First-principles data

With r2SCAN+rVV10, we obtain for a sheet of Tl2ReBr6 (C2/m) (1 layer) (remark: not the ground state) a directional harmonic mean hole mass ⟨1/m_h*⟩⁻¹ of 1.519 m_e and a max. atomic spin moment m_s of 2.158 Bohr magnetons.
Calculations on a sheet of TiSnPtS6 (R3) (4 layers) with LDA yield a directional harmonic mean hole mass ⟨1/m_h*⟩⁻¹ of 2.503 m_e.
With HSE06, we obtain for trigonal CsYCdBr6 (P312, trigonal) (remark: doubtful) a directional harmonic mean hole mass ⟨1/m_h*⟩⁻¹ of 5.035 m_e.
Calculations on Al3GaBP5 (Cm) with r2SCAN+D3(BJ) yield a directional harmonic mean hole mass ⟨1/m_h*⟩⁻¹ of 0.306 m_e.
With r2SCAN, we obtain for tetragonal MgGa2GeN4 (I-42m, tetragonal) a directional harmonic mean hole mass ⟨1/m_h*⟩⁻¹ of 0.559 m_e.
Calculations on monoclinic ordered AlSiTe0.75Se0.25 (Pm, monoclinic) with rev-vdW-DF2 yield a directional harmonic mean hole mass ⟨1/m_h*⟩⁻¹ of 0.324 m_e, a Hill-averaged shear modulus G_H of 21.58 GPa, a Young's modulus E in the Hill approximation of 53.16 GPa, a highest zone-center phonon frequency of the computed cell of 474.9 cm^-1, an enthalpy of mixing ΔH_mix from the R-3m end members AlSiTe and AlSiSe of 4.414 meV per atom and a ν (Hill average) of 0.232.
With r2SCAN, we obtain for triclinic Ag2CdSiS2Se2 (P1, triclinic) a directional harmonic mean hole mass ⟨1/m_h*⟩⁻¹ of 1.018 m_e.
Calculations on cubic CsLiSeO4 (F-43m, cubic) with r2SCAN+D3(BJ)-ATM (remark: doubtful) yield a directional harmonic mean hole mass ⟨1/m_h*⟩⁻¹ of 2.756 m_e.
Calculations on orthorhombic Cs3K2RbS6 (Imm2, orthorhombic) with PBEsol (remark: doubtful) yield a directional harmonic mean hole mass ⟨1/m_h*⟩⁻¹ of 2.971 m_e.
With HSE06, we obtain for orthorhombic Sc2AlP3 (C222, orthorhombic) (remark: doubtful) a directional harmonic mean hole mass ⟨1/m_h*⟩⁻¹ of 1.623 m_e.
Calculations on CsI2F (P4/mmm) with r2SCAN yield a directional harmonic mean hole mass ⟨1/m_h*⟩⁻¹ of 1.325 m_e.
Calculations on orthorhombic KPdH (Cmcm, orthorhombic) with r2SCAN (remark: doubtful) yield a directional harmonic mean hole mass ⟨1/m_h*⟩⁻¹ of 1.259 m_e.
Calculations on monoclinic ordered GaTe0.5Se0.5 (C2/m, monoclinic) with LDA yield a directional harmonic mean hole mass ⟨1/m_h*⟩⁻¹ of 0.201 m_e.
Calculations on trigonal LiBaAlF6 (P312, trigonal) with LDA (remark: doubtful) yield a directional harmonic mean hole mass ⟨1/m_h*⟩⁻¹ of 3.161 m_e.
Calculations on monoclinic ordered In0.25Al0.625Ga0.125P0.75Sb0.25 (Pm, monoclinic) with PBEsol yield a directional harmonic mean hole mass ⟨1/m_h*⟩⁻¹ of 0.219 m_e and an enthalpy of mixing ΔH_mix from the R3m end members InAl3P3Sb and InGa3P3Sb of -11.86 meV per atom.
Calculations on Mg3BN3 (P63/m) with PBEsol+D3(BJ) yield a directional harmonic mean hole mass ⟨1/m_h*⟩⁻¹ of 1.941 m_e.
With PBEsol, we obtain for tetragonal BeAg2SnSe4 (I-4, tetragonal) a directional harmonic mean hole mass ⟨1/m_h*⟩⁻¹ of 0.184 m_e, a Hill-averaged shear modulus G_H of 18.56 GPa, a Young's modulus E in the Hill approximation of 50.47 GPa, a stiffness matrix element C11 of 78.70 GPa and a stiffness matrix element C12 of 53.57 GPa.
Calculations on rhombohedral Li4BaAs2 (R-3m, rhombohedral) with WC yield a directional harmonic mean hole mass ⟨1/m_h*⟩⁻¹ of 0.354 m_e.
Calculations on monoclinic AuGaS2 (Cc, monoclinic) with r2SCAN+D3(BJ)-ATM+SOC yield a directional harmonic mean hole mass ⟨1/m_h*⟩⁻¹ of 0.468 m_e.
With vdW-DF-cx, we obtain for tetragonal BeCdSe2 (I-42d, tetragonal) a directional harmonic mean hole mass ⟨1/m_h*⟩⁻¹ of 0.359 m_e.
Calculations on Rb2PdO2 (Immm) with PBEsol yield a directional harmonic mean hole mass ⟨1/m_h*⟩⁻¹ of 1.619 m_e, a Hill-averaged shear modulus G_H of 25.32 GPa, a Young's modulus E in the Hill approximation of 66.42 GPa, a ν (Hill average) of 0.311 and a longitudinal wave velocity of the polycrystalline aggregate of 3.966 km s⁻¹.
With optPBE-vdW, we obtain for trigonal YScCu2O4 (P-3m1, trigonal) (remark: doubtful) a directional harmonic mean hole mass ⟨1/m_h*⟩⁻¹ of 6.545 m_e.
With MVS, we obtain for monoclinic BiSbTe2O7 (C2, monoclinic) (remark: doubtful) a directional harmonic mean hole mass ⟨1/m_h*⟩⁻¹ of 1.612 m_e.
With WC, we obtain for Li2Cu6ZrTiTe8 (F-43m) a directional harmonic mean hole mass ⟨1/m_h*⟩⁻¹ of 0.419 m_e and a highest zone-center phonon frequency of the computed cell of 381.0 cm^-1.
With r2SCAN, we obtain for monoclinic KCdFBr2 (P21/m, monoclinic) (remark: doubtful) a directional harmonic mean hole mass ⟨1/m_h*⟩⁻¹ of 1.058 m_e.
Calculations on Cd3Zn3Te4Se2 (Cm) with r2SCAN yield a directional harmonic mean hole mass ⟨1/m_h*⟩⁻¹ of 0.233 m_e.
Calculations on monoclinic AlGaS2Se (Cc, monoclinic) with WC (remark: doubtful) yield a directional harmonic mean hole mass ⟨1/m_h*⟩⁻¹ of 1.933 m_e.
With vdW-DF2, we obtain for tetragonal K2CdSnS4 (I-4, tetragonal) a directional harmonic mean hole mass ⟨1/m_h*⟩⁻¹ of 0.860 m_e.
With r2SCAN, we obtain for trigonal ordered Cs0.5K0.5NaTe (P-3m1, trigonal) a directional harmonic mean hole mass ⟨1/m_h*⟩⁻¹ of 0.792 m_e.
With MS0, we obtain for CsRb2TaS2Se2 (Fmm2) a directional harmonic mean hole mass ⟨1/m_h*⟩⁻¹ of 1.715 m_e and an enthalpy of mixing ΔH_mix from the Fmm2 end members Rb3TaS2Se2 and Cs3TaS2Se2 of -6.861 meV per atom.
Calculations on rhombohedral AgAu3In4O8 (R-3m, rhombohedral) with mBJ yield a directional harmonic mean hole mass ⟨1/m_h*⟩⁻¹ of 0.614 m_e.
Calculations on monoclinic ordered GaP0.2As0.6Sb0.2 (Cm, monoclinic) with PBEsol yield a directional harmonic mean hole mass ⟨1/m_h*⟩⁻¹ of 0.067 m_e.